Calculated properties

* CuAu-I ordered In0.5Ga0.5As, Si_In–Zn_Ga complex, alternating In and Ga (001) planes (real alloy largely random), charge state 0: r²SCAN (remark: such values missed their lab check; one k-point can split like atoms by about 0.3 eV) initial-state As 3d binding-energy shift from the perfect crystal (one atom 4.3 Å from the defect's centre, the higher in value of 2 sorts there) 0.43 eV
* (110) surface of tungsten, initially bare, with 4.7 chlorine atoms added per square nanometer, recoil ejection of W from the surface, W kicked along the outward surface normal with 13.31 eV, bonded by 10 W-W and 2 W-Cl bonds, 1.83 Å beneath the topmost atom, 0.85 nm² supercell, T = 0 K, single trajectory: r2SCAN molecular dynamics kinetic energy of the W along the normal (at 158.46 fs) 1.52 eV, kinetic energy of the W along the normal (at 203.11 fs) 1.03 eV, kinetic energy of the W along the normal (at 252.23 fs) 0.74 eV, kinetic energy of the W along the normal (at 314.75 fs) 0.61 eV, kinetic energy of the W along the normal (at 377.26 fs) 0.56 eV
* A-La2O3, Al_La–Ge_La complex, charge 0, spin 1/2, about C1 symmetry, nucleus: O with 1 Ge at 1.83 Å, 1 Al at 1.86 Å and 2 La at 2.63 to 2.64 Å, 1.83 Å from the atom with the most spin: r2SCAN on HSE06 geometries (remark: this charge is never the stable one; in a test radical the isotropic part was over 25% off the all-electron value) isotropic ¹⁷O hyperfine coupling a -62.5 MHz, axial ¹⁷O hyperfine coupling b (A∥ = a + 2b) -13.0 MHz
* Ag [Fm-3m, #225], beryllium impurity atoms dissolved: r²SCAN (remark: this method missed its lab check on differences between solutes) equilibrium activation energy of diffusion by vacancies, from its most stable site 1.12 eV
* a-In-Zn-O (cation ratio In:Zn = 2:1), In atom (neighbours O at 2.06, 2.17, 2.17, 2.22 and 2.23 Å; H at 1.92 Å; nearest metal In at 2.97 Å; 1.92 Å from the defect) at interstitial H (charge -1; as H on metal; nearest metals In at 1.9 Å, In at 2.0 Å, In at 2.2 Å, In at 3.0 Å and Zn at 3.3 Å): r2SCAN ΔSCF (remark: not checked against measurements; a learned potential made the glass; usually not the lowest form at this charge; includes a lasting rearrangement of the glass; without the cell's charged background, about 0.2 eV higher per unit of positive charge) core-level In 3d binding-energy shift (relative to its element's mean in the defect-free film) -0.04 eV
* germanium vacancy close to the interface between SiO2 and Si0.5Ge0.5(001) strained to the Si lattice constant, 6.4 Å within the Si0.5Ge0.5 at interface 1, 2×Ge + 2×Si bonds at the site, EF = VBM(Si0.5Ge0.5), referenced to Ge: HISS (remark: one site in one model; a nearby site is lower; a lower state of another sort isn't counted; not checked against measurements) formation energy (charge +1) 4.25 eV, formation energy (charge 0) 4.11 eV, formation energy (charge -1) 4.51 eV, formation energy (charge -2) 5.30 eV
* aniline adsorbed on bare anatase TiO2(001), molecular adsorbate, areal density 0.78 nm⁻²: rev-vdW-DF2//r2SCAN+rVV10 (remark: the real surface's reconstruction is left out; the surface is metastable, as it has a lower form; a bond of the surface opens) adsorption energy (negative if bound) -1.72 eV
* acetylacetone (enol) adsorbed on bare amorphous HfO2, coverage 0.84 per nm², intact: ωB97M-V//r2SCAN+rVV10 (remark: not checked against measurements; one small patch, and a learned potential made the glass; at best metastable, as a reacted form is lower in r2SCAN+rVV10) adsorption energy (negative if bound) -2.64 eV
* an O vacancy near the interface of SiO2 on the polar faces of 4H-SiC (model 3), 2.3 Å into the amorphous SiO2 from interface 2, the C face, (000-1), of 4H-SiC against SiO2, at a site bonded to 2 Si: HSE (remark: one site in one model; a metastable level; this method missed its lab check) vertical level above valence band of 4H-SiC (charge +2 to +1) 1.36 eV, relaxation energy after the vertical transition (charge +2 to +1) 1.26 eV, mass-weighted displacement ΔQ between the charge states (+2/+1) 1.8 amu^½ Å
* dication [Ti(C3H5O3)(OH)(H2O)3]²⁺ in water, distorted octahedral, singlet, ligand bound by 1 alcohol O and 1 carboxyl O, protonated at carboxyl O; ligand, in any protonation state: L-lactate: B3LYP-D4/C-PCM with no outer waters bond length from Ti to the ligand's alcohol O 1.798 Å, bond length from Ti to the ligand's carboxyl O 2.169 Å, bond length from Ti to hydroxide 1.754 Å, shortest bond length from Ti to water 2.066 Å, longest bond length from Ti to water 2.089 Å
* wurtzite AlN [P63mc], Be on Al's site next to a vacancy of N, charge +1, spin 1/2, about Cs symmetry, nucleus: Al with 3 N at 1.82 to 1.83 Å, 3.45 Å from the atom with the most spin: DD-PBE0 on HSE06 geometries (remark: the isotropic part lacks core polarization) isotropic ²⁷Al hyperfine coupling a 7.71 MHz, axial ²⁷Al hyperfine coupling b (A∥ = a + 2b) 7.57 MHz
* amorphous In-Ga-Zn oxide (In:Ga:Zn = 4:1:1), O atom (neighbours Ga at 1.87 Å (which has 4 O), Ga at 1.98 Å (4 O), Zn at 2.05 Å (3 O), In at 2.18 Å (5 O); 2.54 Å from the defect) at an O vacancy (charge 0; the missing O was bonded to 2 In, 1 Ga and 1 Zn; nearest metals Zn at 1.7 Å, Ga at 1.7 Å, In at 2.4 Å, In at 2.4 Å and Ga at 3.3 Å): LAK on r2SCAN geometries (remark: such values missed their lab check; a learned potential made the glass) quadrupole coupling C_Q of ¹⁷O 2.01 MHz, field-gradient asymmetry η 0.59
* B at the coincidence interface of Ir(111) with TiN(001), one solute atom per 1.02 nm², matched at 16:11 surface cells, rotated by 4.3°, TiN strained by 3.6% and 0.3%: RPBE (remark: not checked against measurements; an idealized interface, with no sites tried inside the TiN) segregation energy from an interstitial site in bulk Ir (negative if bound) (most stable site) -2.30 eV
* isolated-molecule (gas-phase) reaction Al(CH3CH(CH3)O)(CH3O)(CH3) + CH3OH → Al(CH3CH(CH3)O)(CH3O)2 + CH4: r2SCAN-D4//ωB97X-D3(BJ) (remark: the same calculation in ωB97M-V missed its lab check on activation energies) activation enthalpy at 298 K (from separated reactants, singlet path) -31.2 kJ/mol
* monoclinic ZrO2 [P2_1/c, #14], Cl_O–F_O complex, charge +1, spin 1/2, on the O site with 3 Zr at a mean 2.09 Å and the O site with 3 Zr at a mean 2.09 Å, about C1 symmetry, nucleus: O with 4 Zr at 2.11 to 2.29 Å, 2.11 Å from the atom with the most spin: r2SCAN on HSE06 geometries quadrupole coupling eQVzz/h of ¹⁷O -0.50 MHz, net spin on the atom (in its Voronoi cell) 0.074 electrons
* ZrBr4* + SiH3* → ZrBr3* + SiH3Br* on the Si-terminated ZrSi2(021) surface, Miller indices referred to axes c < a < b: RPBE//rev-vdW-DF2 (remark: this method puts whole depositions too far uphill) reaction energy (each species adsorbed separately) 0.62 eV
* reaction TiI4* → TiI3* + I* on Al-terminated γ-TiAl(110) precovered with 17.5 Al per nm², slab area 1.37 × 10⁻¹⁴ cm² per cell: rev-vdW-DF2 (remark: this method missed its lab check on clean surfaces' barriers; DFT didn't follow the whole path) energy of the transition state relative to the gas-phase reactant -2.04 eV
* HfB2 [P6/mmm, #191], N_i center, lowest-energy site, N coordinated by 2 B, relative to gas-phase N2: r²SCAN (remark: not checked against measurements) solution energy (without zero-point energy) 3.69 eV, solution energy (with zero-point energy) 3.73 eV
* α-cristobalite SiO2(101) surface with 4.9 single silanol groups per nm², band of the torsion of OH bonded to Si (mixed with the bend of OH bonded to Hf; the lower in wavenumber of 2 such; one mode per cell) at the reacting site after the step Hf-O-H* + InMe3 → Hf-O-InMe2* + CH4 (earlier: HfCl4 binds at O-H and loses Cl as HCl, then H2O replaces the grafted group's Cl with OH, releasing HCl (three times)), computational cell 1.6 nm² in area: GGA-PBEsol (remark: not checked against measurements; noisy force constants; the product may have lower forms) infrared intensity (per cell, field normal to the surface) 13 km/mol
* HCl* → Cl* + H* bond scission on Si-terminated IrSi (011), axes labelled b < a < c, pre-covered with 12.7 F nm⁻², slab area 1.57 × 10⁻¹⁴ cm² per cell: rev-vdW-DF2 (remark: this method missed its lab check on clean surfaces' barriers; the layer has a lower arrangement that the search missed; the surface itself rearranges; counts from the reactant's rearranged layer; the search may have missed a lower arrangement of the layer; may include a further rebuilding of the surface; the layer is metastable; only an estimate, as no saddle converged; the top lies below the separated reactants or products) energy of the transition state less that on the clean surface, both relative to the gas 0.08 eV
* polar orthorhombic (Pca21) ZrO2 with Sc on 12.5% of the cation sites and compensating vacancies on 3.12% of the O sites, Zr28Sc4O62 SQS (one configuration), (111) film strained biaxially by 0%, collective polarization reversal, anions crossing the cation planes, Pbcm-mediated: r2SCAN+rVV10 (remark: this method missed its lab check; the polar phase is strongly distorted; real films switch at far lower fields) intrinsic coercive field from the path's steepest slope (forward) 18.4 MV/cm, intrinsic coercive field from the path's steepest slope (backward) 16.9 MV/cm
* a-In-Zn-O (cation ratio In:Zn = 1:3), Zn atom (neighbours O at 1.84, 1.86 and 1.95 Å; nearest metal Zn at 2.91 Å; 2.44 Å from the defect) at interstitial H (charge +1; as a hydroxyl; nearest metals Zn at 2.3 Å, Zn at 2.4 Å, In at 2.6 Å, In at 2.8 Å and In at 2.9 Å): LAK on r2SCAN geometries (remark: such values missed their lab check; a learned potential made the glass) quadrupole coupling C_Q of ⁶⁷Zn 57.4 MHz, field-gradient asymmetry η 0.36
* polar orthorhombic (Pca21) Hf0.5Zr0.5O2 with Zn on 3.12% of the cation sites and compensating vacancies on 1.56% of the O sites, film orientation (111), biaxial strain +2%, alloy model: one Zr16Hf15ZnO63 SQS, domain state: single, tensor axes: 1 = long axis, 3 = P direction from the fluorite reference: LDA (remark: not checked against measurements) elastic constant C44 73 GPa, elastic constant C55 68 GPa, elastic constant C66 103 GPa
* interstitial H at the Σ3 (111)[1-10] symmetric tilt grain boundary in diamond-cubic Si, charge state +1, one solute atom per 1.16 nm²: DD-PBE0 (remark: not checked against measurements; no finite-size charge correction) segregation energy from an interstitial site in bulk Si (negative if bound) (most stable site) -0.08 eV